AuSiAs [P1], Bi_Si center (site 2 of 2), sublattice concentration 1/12 by GGA-PBEsol → ΔE_sub 1.28 eV
Ga5As3Se3 [Pmm2], Hg substituting for Ga (next to 3 As and 1 Se), 1 in 30 by SevenNet-0 (machine-learned potential) → ΔE_sub 0.92 eV
Cd2Hg3Zn2Te7 [Cm], Bi_Te center (site 3 of 7), sublattice concentration 1/21 by DFT-LDA (remark: doubtful: it includes the strain energy of another functional's geometry) → ΔE_sub 1.41 eV
In3AlP2Sb2 [Pm], Cd substituting for In (site 3 of 3), 1 in 12 by r²SCAN → ΔE_sub 0.48 eV
V2Ir3Al [P4/mmm], In substituting for Al, 1 in 4 by rev-vdW-DF2 (remark: doubtful: it includes the strain energy of another functional's geometry) → ΔE_sub 2.47 eV
chalcopyrite copper gallium sulfide [I-42d], Fe_Ga center, sublattice concentration 1/8 by r²SCAN+rVV10 → ΔE_sub 0.90 eV
Ti3Ir2Ge3 [P-62m], Si substituting for Ge, 1 in 9 by GGA-PBEsol → ΔE_sub -0.21 eV
Mo3VSeTe7 [P3m1], Br substituting for Te (site 6 of 7), 1 in 21 by DFT-LDA (remark: doubtful: it includes the strain energy of another functional's geometry) → ΔE_sub -1.16 eV
NaCl-type tin selenide, Li_Sn center, sublattice concentration 1/16 by GGA-PBEsol (remark: doubtful) → ΔE_sub -1.00 eV
CuCo2Te4 [I41/amd], Br substituting for Te, 1 in 16 by HSE → ΔE_sub -0.04 eV
Ti3FeAl3Si2 [P31m], Ni_Si center, sublattice concentration 1/6 by r²SCAN → ΔE_sub -0.11 eV
Hf6VBi2 [P31m], Sn_Bi center, sublattice concentration 1/6 by MACE-MPA-0 (machine-learned potential) → ΔE_sub -0.46 eV
Hf2FeSi2 [C2/m], Al substituting for Si (next to 1 Fe, 7 Hf and 1 Si), 1 in 12 by r²SCAN → ΔE_sub 1.12 eV
In2AlAs3 [C2221], Ge_As center (next to 2 Al and 2 In), sublattice concentration 1/12 by GGA-PBEsol (remark: doubtful: it relaxed to a cell whose proportions differ from the given one's by over 8%) → ΔE_sub 1.41 eV
NbVCo2 [P4/mmm], Fe_Co center, sublattice concentration 1/16 by GGA-PBEsol (remark: doubtful) → ΔE_sub -0.16 eV
ScIn3Al4N8 [P3m1], Pb_In center (site 3 of 3), sublattice concentration 1/9 by HSE (remark: doubtful: it includes the strain energy of another functional's geometry) → ΔE_sub 2.77 eV